| Formula | Method | Remark | kex per path, adatom ↔ surface atom (T = 25 °C) [s⁻¹] | kex per path, adatom ↔ surface atom (T = 100 °C) [s⁻¹] | kex per path, adatom ↔ surface atom (T = 250 °C) [s⁻¹] | kex per path, adatom ↔ surface atom (T = 400 °C) [s⁻¹] |
|---|---|---|---|---|---|---|
| one Ir adatom on strained Cu(100) (εxx = εyy = +1.5%) | transition-state theory on r2SCAN+rVV10 | not checked against measurements; the prefactor is assumed, and may be tenfold off | 4100 | 250000 | 2.7e+07 | 3.6e+08 |